amorphous Ta2O5 bearing 4.7 OH groups per square nanometer, C atom (bonded to 3 H and C) of intact adsorbed EtOH, 0.79 nm⁻² coverage by r2SCAN ΔSCF on r2SCAN+rVV10 geometries (remark: its lab check passed, but had no case like this; one small patch, and a learned potential made the glass; the surface is metastable, as it has a lower form) => core-level C 1s binding energy (from the vacuum level of the adsorbate-free surface, calibrated to one measured line) 289.94 eV